Crystal & Space group & System & Theory & Remark & Result \\
\hline
NbWS$_{2}$Se$_{2}$ & #8 & Cl$_{\mathrm{S}}$ defect (site 3 of 4), substitution level 1/8 & HSE06+D3(BJ) & doubtful: the average over energy may be far from the value at the Fermi level itself, and can even change the other way & electronic density of states near the Fermi level (within about 0.4 eV) 0.256 states/eV per atom \\
Pt$_{9}$CuSn$_{2}$ & #123 & Ga$_{\mathrm{Pt}}$ defect (site 4 of 4), substitution level 1/18 & DFT-PBEsol & - & electronic density of states near the Fermi level (within about 0.4 eV) 0.554 states/eV per atom \\
RhPt$_{2}$CuNi$_{4}$ & #139 & - & HISS & - & electronic density of states near the Fermi level (within about 0.4 eV) 0.369 states/eV per atom; electron spin polarization in an energy window around E$_{F}$ -33.26 %; maximum spin magnetic moment on a single atom 0.960 μB \\
HfTi$_{3}$P$_{2}$ & #107 & - & DFT-PBEsol & - & electronic density of states near the Fermi level (within about 0.4 eV) 0.600 states/eV per atom \\